Calculated properties

Q: What does PBEsol + dilute-defect thermodynamics give for RhSi (Pnma) (0.2 at% Si above stoichiometry) (remark: the same calculation in r2SCAN missed its lab check on diffusion in compounds; a lower path may exist)?
A: The Q_eff for Rh vacancy-mediated diffusion, ∥ b, 300 °C (E_f + Em) is 3.53 eV, the Ea = E_f + Em for diffusion along [010] mediated by Rh antisite-vacancy pairs at 300 °C, effective value is 10.14 eV, the Ea = E_f + Em for diffusion along [010] mediated by Si antisite-vacancy pairs at 300 °C, effective value is 2.93 eV and the effective diffusion activation energy parallel to b at 300 °C, divacancy mechanism, including formation and migration terms is 5.03 eV.